At the DFT-r2SCAN level, SnTiO₄ (010) (Cmmm) shows an adsorption energy of whole H2 in r2SCAN of -0.17 eV.
At the DFT-r2SCAN level, the (11-1) surface of wolframite-type ScNbO4 (P2/c) shows an adsorption energy of whole H2 in r2SCAN of -0.18 eV.